Simulation summary

* IrGa2 (space group Pnma): DFT (r2SCAN) ρλ along the worst axis 39.1 ×10⁻¹⁶ Ω m²
* La4SSb3 (space group P2/c, monoclinic): r²SCAN+rVV10 ρλ along the worst axis 35.6 ×10⁻¹⁶ Ω m²
* Pt5Ru (space group C2/m, monoclinic): DFT (r2SCAN) ρλ along the worst axis 10.3 ×10⁻¹⁶ Ω m²
* Ca2CuNPt (space group P4/mmm, tetragonal): DFT (r2SCAN) ρλ along the worst axis 326 ×10⁻¹⁶ Ω m²
* Pt9Sn2Ta (space group P4/mmm, tetragonal): DFT (r2SCAN) ρλ along the worst axis 39.5 ×10⁻¹⁶ Ω m²
* LaMn2Ni3 (space group P6/mmm, hexagonal): DFT (r2SCAN) ρλ along the worst axis 18.6 ×10⁻¹⁶ Ω m², charge-current spin polarization Pj 6 %
* Nb4Zn5 (space group I4/mmm): DFT (r2SCAN) ρλ along the worst axis 23.0 ×10⁻¹⁶ Ω m²
* La3Mg3Al8 (space group Immm): DFT (r2SCAN) ρλ along the worst axis 50.2 ×10⁻¹⁶ Ω m²
* BiCa2Ge2 (space group Cmmm, orthorhombic): r²SCAN+rVV10 ρλ along the worst axis 22.1 ×10⁻¹⁶ Ω m²
* BaPtRhSn2 (space group P4/nmm, tetragonal): DFT (r2SCAN) ρλ along the worst axis 45.1 ×10⁻¹⁶ Ω m², charge-current spin polarization Pj 7 %
* Al12CrNi (space group Amm2, orthorhombic): DFT (r2SCAN) ρλ along the worst axis 62.4 ×10⁻¹⁶ Ω m²
* Zr5Rh (space group P4/mmm): DFT (r2SCAN) ρλ along the worst axis 22.5 ×10⁻¹⁶ Ω m²